First-principles data

Compound  Symmetry  Functional  Smallest vertical gap minus band gap by single-shot GW including spin-orbit effects [eV]
HfGeO4  I41/a  G0W0 from r²SCAN (with r²SCAN's spin-orbit coupling added)  0.11
HgBe3Te4  Pmn21  G0W0 from r²SCAN (with r²SCAN's spin-orbit coupling added)  0.35
chalcopyrite GeP<sub>2</sub>Zn  -  G0W0 from r²SCAN (with r²SCAN's spin-orbit coupling added)  0.11
chalcopyrite As<sub>2</sub>SiZn  -  G0W0 from r²SCAN (with r²SCAN's spin-orbit coupling added)  0.00
β′-MoO<sub>3</sub>  -  G0W0 from r²SCAN (with r²SCAN's spin-orbit coupling added)  0.00
Ag<sub>2</sub>GaInSe<sub>2</sub>Te<sub>2</sub>  No. 5  G0W0 from r²SCAN (with r²SCAN's spin-orbit coupling added)  0.00
AgAlCd<sub>2</sub>S<sub>4</sub>  No. 121  G0W0 from r²SCAN (with r²SCAN's spin-orbit coupling added)  0.03